Relaxed structures from a DFT study of Ge on Si's site next to Mg on Si's site in Si3N4 (P63/m)

They can include metastable forms, forms that only their symmetry keeps from distorting, and reference structures, such as a clean host or a free molecule. Many lattices were held, and may come from another functional. Learned potentials proposed many of the starting structures, and made any amorphous part.

A supercell with the defect (1 Ge, 1 Mg, 96 N and 70 Si atoms, charge -1, net moment 1 μB), relaxed in HSE06:
168
Lattice="0 -13.173 0 11.4082 -6.5865 0 -3.8027 6.5865 11.6245" pbc="T T T"
N 8.621 -15.322 0.727
Si 5.383 -14.688 0.724
Si 10.034 -14.32 0.73
N 5.181 -12.967 0.725
N 1.351 -11.221 0.727
N 8.99 -11.245 0.73
Si 7.383 -10.629 0.727
Si -0.236 -10.504 0.728
N 7.522 -8.905 0.727
N -0.007 -8.787 0.731
N 4.698 -8.78 0.731
Si 1.585 -8.133 0.735
Mg 9.361 -8.112 0.727
Ge 6.158 -7.696 0.729
N 1.459 -6.41 0.733
N 8.942 -6.229 0.728
N 5.193 -4.599 0.729
Si 3.599 -3.914 0.73
N 1.022 -2.212 0.728
N 3.8 -2.198 0.728
Si 2.399 -1.176 0.727
N 10.38 -17.553 2.198
Si 7.818 -15.817 2.183
N 6.233 -15.112 2.171
N 2.378 -13.394 2.182
N 10.017 -13.379 2.186
Si 5.152 -12.034 2.185
Si 2.184 -11.672 2.181
Si 9.848 -11.647 2.189
N 6.581 -11.052 2.191
N 3.777 -10.996 2.191
Si 3.97 -9.282 2.199
N 2.392 -8.588 2.204
Si 1.413 -5.461 2.182
Si 8.968 -5.405 2.17
Si 6.018 -5.012 2.204
N 0.043 -4.436 2.181
N 2.807 -4.427 2.186
N 7.592 -4.339 2.229
Si 0.245 -2.713 2.225
N 6.162 -6.734 2.259
N 10.132 -8.674 2.392
N 8.621 -15.322 3.637
Si 5.402 -14.688 3.627
Si 10.03 -14.32 3.639
N 5.192 -12.968 3.639
N 1.363 -11.21 3.637
N 8.975 -11.231 3.637
Si -0.22 -10.494 3.641
Si 7.404 -10.508 3.624
N 4.815 -8.769 3.633
N 7.604 -8.782 3.568
Si 9.239 -8.106 3.65
N 1.432 -6.391 3.646
N 9.002 -6.372 3.639
Si 3.587 -3.901 3.645
N 3.82 -2.191 3.633
Si 2.437 -1.163 3.642
N -0.006 -8.779 3.662
Si 1.581 -8.114 3.653
Si 6.218 -7.738 3.654
N 5.176 -4.585 3.657
N 1.102 -2.238 3.674
Si 5.178 -12.009 5.084
Si 2.207 -11.652 5.084
N 3.798 -10.973 5.083
N 6.585 -10.989 5.078
Si 4.013 -9.26 5.092
N 2.428 -8.561 5.099
N -1.396 -6.789 5.094
N 6.19 -6.789 5.1
Si 1.381 -5.428 5.088
Si 8.982 -5.434 5.087
Si -1.591 -5.068 5.089
Si 6.014 -5.058 5.096
N -0.003 -4.391 5.091
N 2.787 -4.414 5.097
N 7.604 -4.385 5.102
Si 0.21 -2.671 5.092
Si 7.819 -2.67 5.084
N -1.37 -1.955 5.138
N 6.237 -1.96 5.071
N 2.397 -0.203 5.087
N -1.024 2.179 5.095
N 8.631 -15.347 6.531
N 5.205 -12.957 6.529
N 1.373 -11.202 6.535
N 8.973 -11.208 6.54
Si -0.213 -10.498 6.543
Si 7.392 -10.495 6.534
N 4.825 -8.759 6.541
N 7.606 -8.779 6.524
Si 1.593 -8.104 6.547
Si -1.378 -7.742 6.541
Si 6.227 -7.738 6.547
N 1.412 -6.378 6.542
N 5.174 -4.616 6.548
Si 3.592 -3.909 6.546
N 3.803 -2.191 6.547
Si 5.397 -1.507 6.516
Si 2.418 -1.156 6.535
N 0.004 -8.782 6.552
Si 9.198 -8.096 6.56
N 9.005 -6.373 6.552
N 1.021 -2.179 6.551
N 6.235 -1.953 7.938
Si 5.182 -12.02 7.995
N 3.803 -10.973 7.978
N 6.58 -10.989 7.981
Si 4.018 -9.26 7.994
N 2.437 -8.548 7.993
N -1.402 -6.789 7.99
N 6.206 -6.787 7.992
Si 1.377 -5.427 7.99
Si -1.597 -5.068 7.992
Si 6.015 -5.063 7.997
N -0.005 -4.389 7.99
N 2.783 -4.405 8
N 7.601 -4.386 8
Si 0.207 -2.674 7.995
Si 7.817 -2.667 7.988
N -1.379 -1.976 8.005
N 2.387 -0.204 7.981
Si -2.426 1.161 8
Si 2.212 1.527 7.986
N -1.016 2.17 7.992
Si 7.386 -10.493 9.437
N 0.019 -8.779 9.449
N 7.598 -8.778 9.423
N 4.818 -8.736 9.44
Si 1.6 -8.104 9.443
Si -1.363 -7.749 9.436
Si 6.227 -7.732 9.445
N 1.392 -6.384 9.434
N -2.441 -4.625 9.44
N 5.171 -4.644 9.448
Si -2.223 -1.525 9.444
Si 5.436 -1.519 9.427
Si 2.414 -1.153 9.429
N -2.375 0.198 9.445
N 5.202 0.215 9.44
N 1.375 2.002 9.426
Si -0.215 2.684 9.441
N -2.701 4.352 9.407
Si 3.6 -3.922 9.455
N 1.012 -2.185 9.455
N 3.801 -2.196 9.508
N 6.329 -2.088 10.687
N 2.36 -0.148 10.823
Si 5.166 -11.992 10.91
N 6.578 -10.965 10.881
N 3.79 -10.925 10.852
Si 4.015 -9.231 10.895
N 2.431 -8.526 10.901
N -1.423 -6.807 10.896
N 6.213 -6.792 10.898
Si 1.349 -5.448 10.89
Si -1.62 -5.086 10.897
Si 6.045 -5.059 10.895
N 2.778 -4.467 10.888
N -0.026 -4.41 10.886
N 7.647 -4.435 10.907
Si 0.167 -2.696 10.889
Si 7.849 -2.711 10.855
N -1.412 -2.001 10.891
Si -2.391 1.127 10.908
Si 2.216 1.574 10.879
N -0.996 2.159 10.9
